First-principles data

## Ag1 Li3 Sc4 Se8 (#164)
DFT (PBEsol) results
theoretical density: 4.830 g/cc
average nearest-neighbor distance: 2.703 Å
cell length a: 7.593 Å
lattice parameter c: 6.474 Å
mean distance d_avg of the 6 nearest atoms from the Sc site: 2.691 Å

## Pt1 U1 (#63), under biaxial strain of +2.4% in the (001) plane
WC results
mean density of states in a window of roughly ±0.2 eV centred on EF: 2.180 states/eV per atom
mean Fermi speed: 1.438 10⁵ m/s
spin polarization near EF: 30.66 %

## Al1 Co4 Mn3 (#65), under biaxial strain of +2.25% in the (001) plane
DFT (PBEsol) results
cell length a: 5.731 Å
unit-cell edge length b: 11.46 Å
lattice parameter c: 2.768 Å
theoretical density: 7.813 g/cc
average nearest-neighbor distance: 2.443 Å
shortest Mn–neighbor distance in the first coordination shell: 2.434 Å

## Fe2 Ni2 Pt3 (#12)
optPBE-vdW results
remark: doubtful: it includes the strain energy of another functional's geometry
ΔHf: -0.10 eV atom⁻¹

## As1 B2 K1 O6 (#148)
SCAN results
volume: 11.5 A^3/atom

## Au2 Mn1 (#139)
OFR2 results
ΔHf: -0.16 eV atom⁻¹

## Al7 Pd2 Y3 (#166)
PET-MAD-S 1.6 (machine-learned potential) results
Hill shear modulus: 61.39 GPa
Hill Young's modulus EH: 148.8 GPa
elastic constant C11: 160.1 GPa
elastic constant C12: 36.35 GPa
elastic constant C13: 51.84 GPa
elastic constant C33: 176.6 GPa

## Sc4C (Cmce)
TM results
ΔHf: -0.22 eV atom⁻¹

## C8H12 (C2/c), at 2 GPa
DFT-LDA results
remark: doubtful
effective mass of electrons: 1.39 m₀

## In1 Pd4 Sb1 Sn2 (#139)
DFT (PBEsol) results
volume: 20.2 A^3/atom

## NbCoAl (P-62m)
SevenNet-l3i5 (machine-learned potential) results
remark: doubtful: it relaxed to a cell whose proportions differ from the given one's by over 8%
volume: 14.4 A^3/atom

## Ti2Nb2WRu3 (P4mm), P4mm order with 17% unlike pairs
MS-PBEl results
computed bandgap energy: 0.00 eV

## K2 O5 Sn2 (#12)
DFT-LDA results
remark: doubtful: it includes the strain energy of another functional's geometry
ΔHf: -1.78 eV atom⁻¹

## Fr2NiH4 (I4/mmm), at 4.5 GPa
DFT (PBEsol) results
median of the energy distribution of optical transitions: 6.535 eV

## C1 Ge1 Si4 Sn2 (#1)
optB88-vdW results
remark: doubtful: it includes the strain energy of another functional's geometry
ΔHf: 0.34 eV atom⁻¹

## Cu1 Sb2 Sn6 (#189)
PET-OMat-S (machine-learned potential) results
remark: without LO-TO splitting
highest-frequency Γ mode without LO–TO splitting: 142 1/cm

## N1 Nb1 Ti3 (#221), keeping the Hf3NbN lattice
MS0 results
mean density of states in a window of roughly ±0.2 eV centred on EF: 0.672 states/eV per atom

## In1 Sb1 Te2 (#74)
r2SCAN meta-GGA results
energy relative to the R-3m ordering: 10.94 meV/atom

## Nb3 Pt1 Ru4 (#139)
PET-OMat-S (machine-learned potential) results
lowest zone-centre optic mode frequency (negative when imaginary): -73.44 1/cm

## Cl1 H1 N2 Sr4 (#166)
HSE06 hybrid DFT results
computed lowest direct band-gap energy E_dir: 2.893 eV

## Al1 Cu1 Pt2 W2 (#11), (001) in-plane biaxial strain of -3%, no out-of-plane cell relaxation
PET-OMAD-S (machine-learned potential) results
energy relative to the unstrained structure: 44.62 meV/atom
avg. in-plane stress (+ = tension): -18.10 GPa

## Co2 Ni3 Pt2 (#12), [010] axis strained uniaxially by +1.6%
EAM (force field) results
volume: 11.8 A^3/atom

## Cd1 Co2 Ga1 Ir2 Ti2 (#115)
r2SCAN meta-GGA results
remark: doubtful: the run may have ended in a false, metastable or unconverged electronic or spin state
mean density of states in a window of roughly ±0.2 eV centred on EF: 0.397 states/eV per atom
Hill shear modulus: 87.78 GPa
Hill Young's modulus EH: 231.3 GPa
elastic constant C11: 310.4 GPa
elastic constant C12: 137.9 GPa
elastic constant C13: 183.2 GPa

## Hg1 Pb2 Se4 Zn1 (#47)
DFT (PBEsol) results
mean density of states in a window of roughly ±0.2 eV centred on EF: 0.307 states/eV per atom